{"compound": "MoAsBr", "space_group": "R3m", "system": "at 1 GPa", "method": "LDA", "V/N [Å³ per atom]": 18.9}
{"compound": "ordered AlSb₀.₂₅As₀.₇₅", "space_group": "P4̄3m, cubic", "method": "GGA-PBEsol", "V/N [Å³ per atom]": 24.4}